an interstitial O2 molecule in amorphous InGaZnO4 of low density (5.53 g/cm³), mean over sites beside voids / hybrid DFT (HSE06) (remark: a learned potential made the glass; not checked against measurements, and a related check on crystals missed) / charge-state transition level (0/-2) under the CBM: 0.34 eV / charge-state transition level (0/-1) under the CBM: 0.44 eV / charge-state transition level (-1/-2) under the CBM: 0.24 eV
dissociative ionization of gas-phase NiOI by electron impact to give NiI⁺ + O + 2e⁻ / CCSD(T)//ωB97X-D3(BJ) (remark: not checked against measurements; a ground state's spin is unsure) / 0 K thermochemical threshold energy: 11.93 eV